DFT results

DFT (r2SCAN) gives Al2CIn(10-10) (P6_3/mmc) (5.4 Å film) a DOS within ~0.2 eV of EF of 0.208 states/eV per atom.
DFT (r2SCAN) predicts that C40 Si2Ti has a DOS within ~0.2 eV of EF of 0.390 states/eV per atom.
HSE12s gives MnNi2Zn (I4/mmm) (remark: doubtful: the run may have ended in a false, metastable or unconverged electronic or spin state) a DOS within ~0.2 eV of EF of 0.355 states/eV per atom, a spin polarization near the Fermi level of -37.41 % and a maximum local spin moment of 4.125 μ_B.
DFT-PBEsol gives BaInPdSn2 (I4mm) a DOS within ~0.2 eV of EF of 0.371 states/eV per atom, a VRH shear modulus G of 26.51 GPa, a Young's modulus E in the Hill approximation of 69.57 GPa, a second-order elastic constant C11 of 99.88 GPa, a second-order elastic constant C12 of 34.31 GPa and a second-order elastic constant C13 of 48.12 GPa.
DFT (LDA) predicts that HfMgSb(001) (P4/nmm) (22.0 Å film) has a DOS within ~0.2 eV of EF of 0.305 states/eV per atom.
DFT (r2SCAN) predicts that Ag2Cu4Ni(11-20) (R3m) (5.3 Å film) has a DOS within ~0.2 eV of EF of 0.442 states/eV per atom, a spin polarization near the Fermi level of -19.17 % and a maximum local spin moment of 0.728 μ_B.
DFT-PBEsol predicts that a (10-10)-oriented slab of GdInPt2 (about 8 Å thick) has a DOS within ~0.2 eV of EF of 0.668 states/eV per atom, a spin polarization near the Fermi level of -21.85 % and a maximum local spin moment of 6.923 μ_B.
v2-sregTM gives AgBi2Pt(10-10) (P-3m1) (11.5 Å film) a DOS within ~0.2 eV of EF of 0.424 states/eV per atom.
DFT (LDA) predicts that Ga2NbTa2 (P4/mbm) has a DOS within ~0.2 eV of EF of 0.355 states/eV per atom.
DFT-PBEsol predicts that AlMn2W(110) (Fm-3m) (8.3 Å film) has a DOS within ~0.2 eV of EF of 0.841 states/eV per atom, a spin polarization near the Fermi level of -18.59 % and a maximum local spin moment of 1.877 μ_B.
DFT (r2SCAN) gives Bi2CuTi4(101) (I4/mcm) (4.4 Å film) a DOS within ~0.2 eV of EF of 1.347 states/eV per atom.
DFT (LDA) predicts that a (100)-oriented slab of Ag2LaZn2 (about 8 Å thick (on the ordered crystal's own axes)) has a DOS within ~0.2 eV of EF of 0.575 states/eV per atom.
DFT-PBEsol gives a (10-10)-oriented slab of RuSiZn2 (about 10 Å thick (on the ordered crystal's own axes), with Co for the outermost Ru) (remark: doubtful) a DOS within ~0.2 eV of EF of 0.424 states/eV per atom.
DFT-PBEsol predicts that Pd2AgGa (P4/mmm) has a DOS within ~0.2 eV of EF of 0.290 states/eV per atom, an average electron speed at the Fermi level of 8.478 10⁵ m/s, a VRH shear modulus G of 50.78 GPa, a Young's modulus E in the Hill approximation of 137.6 GPa, a second-order elastic constant C11 of 218.7 GPa and a second-order elastic constant C12 of 115.8 GPa.
DFT (r2SCAN) gives the (110) surface of LaY5Al4 (P4/mmm) (5.0 Å film) (remark: doubtful) a DOS within ~0.2 eV of EF of 0.886 states/eV per atom.
DFT (LDA) predicts that TiSnSe2Te2 (P2/m) has a DOS within ~0.2 eV of EF of 0.429 states/eV per atom.